DFT results

According to MACE-MPA-0 (machine-learned potential), orthorhombic SrGa2Se4 (Cccm) ((010) biaxial strain, ε = +1.2%) has a volume per atom of 28 A^3/atom.